Calculated properties

gaseous GaCl(OEt) (name: chloro(ethoxo)gallium) was studied in B2GP-PLYP-D3(BJ)//ωB97X-D3(BJ) (remark: not checked against measurements), where its vertical ionization potential equals 8.59 eV, its IE_ad equals 7.51 eV, its vertical electron affinity EA_v equals 1.91 eV, its adiabatic EA equals 2.66 eV and its vertical electron detachment energy of the anion equals 3.26 eV. gaseous CBrI3 (name: bromotriiodomethane) was studied in r²SCAN-D4//ωB97X-D3(BJ) (remark: this method's mean absolute error is over its lab check's limit), where its vertical ionization potential equals 8.61 eV. gaseous ZrH (name: zirconium monohydride) was studied in CCSD(T)//ωB97X-D3(BJ) (remark: not checked against measurements; a ground state's spin is unsure), where its vertical ionization potential equals 6.56 eV, its IE_ad equals 6.56 eV, its vertical electron affinity EA_v equals 0.92 eV and its adiabatic EA equals 0.94 eV. gaseous NbF3 (name: niobium trifluoride) was studied in ωB97M-V//ωB97X-D3(BJ) (remark: not checked against measurements; a ground state's spin is unsure), where its vertical ionization potential equals 8.75 eV, its IE_ad equals 8.33 eV, its vertical electron affinity EA_v equals 0.98 eV, its adiabatic EA equals 1.06 eV and its vertical electron detachment energy of the anion equals 1.13 eV. Within PBE0-D3(BJ)//ωB97X-D3(BJ), gaseous RuF2Cl2 (name: dichlorodifluororuthenium) (remark: not checked against measurements; a ground state's spin is unsure) is found to have a vertical ionization potential of 10.31 eV, an IE_ad of 10.13 eV, a vertical electron affinity EA_v of 3.21 eV and an adiabatic EA of 4.45 eV. gaseous C2N2 (name: cyanogen) was studied in CCSD(T)//ωB97X-D3(BJ), where its vertical ionization potential equals 13.67 eV, its IE_ad equals 13.36 eV and its adiabatic EA equals 0.26 eV. Within PBE0-D3(BJ)//ωB97X-D3(BJ), gaseous TaF5(PH3) (name: pentafluoro(phosphine)tantalum) (remark: not checked against measurements) is found to have a vertical ionization potential of 11.78 eV, an adiabatic ionization energy (cation is a weakly bound complex of fragments) of 9.71 eV, a vertical electron affinity EA_v of 0.31 eV, an adiabatic EA of 0.87 eV and a vertical electron detachment energy of the anion of 1.73 eV. Within PBE0-D3(BJ)//ωB97X-D3(BJ), gaseous GeMe(NH2) (name: amido(methyl)germanium) (remark: not checked against measurements) is found to have a vertical ionization potential of 8.45 eV and an IE_ad of 8.05 eV. gaseous CF3CH=CHF (name: (E)-1,3,3,3-tetrafluoropropene) was studied in B2GP-PLYP-D3(BJ)//ωB97X-D3(BJ), where its vertical ionization potential equals 11.23 eV and its IE_ad equals 10.77 eV. Within B2GP-PLYP-D3(BJ)//ωB97X-D3(BJ), gaseous TeOF (name: fluorooxotellurium) (remark: not checked against measurements) is found to have a vertical ionization potential of 9.25 eV, an IE_ad of 9.26 eV, a vertical electron affinity EA_v of 1.71 eV and a vertical electron detachment energy of the anion of 2.08 eV. gaseous GeCl2(NH3) (name: amminedichlorogermanium) was studied in B2GP-PLYP-D3(BJ)//ωB97X-D3(BJ) (remark: not checked against measurements), where its vertical ionization potential equals 9.24 eV, its IE_ad equals 8.61 eV, its electron affinity (adiabatic, anion in loosely held pieces) equals 0.82 eV and its anion VDE (anion is a weakly bound complex of fragments) equals 1.88 eV. gaseous AuI2 (name: gold diiodide) was studied in CCSD(T)//ωB97X-D3(BJ) (remark: not checked against measurements), where its vertical ionization potential equals 8.80 eV. Within ωB97M-V//ωB97X-D3(BJ), gaseous S(O)H2 (name: dihydridooxosulfur) is found to have a vertical ionization potential of 10.15 eV. Within r²SCAN-D4//ωB97X-D3(BJ), gaseous ZnH(hmds) (name: (bis(trimethylsilyl)amido)hydridozinc) (remark: not checked against measurements) is found to have a vertical ionization potential of 8.09 eV and an IE_ad of 7.80 eV. gaseous GeCl2(thf) (name: dichloro(tetrahydrofuran)germanium) was studied in PBE0-D3(BJ)//ωB97X-D3(BJ) (remark: not checked against measurements), where its vertical ionization potential equals 9.03 eV, its IE_ad equals 8.32 eV, its electron affinity (adiabatic, anion in loosely held pieces) equals 1.05 eV and its anion VDE (anion is a weakly bound complex of fragments) equals 1.93 eV. Within r²SCAN-D4//ωB97X-D3(BJ), gaseous AlClBr2 (name: dibromochloroaluminium) (remark: this method's mean absolute error is over its lab check's limit) is found to have a vertical ionization potential of 10.43 eV.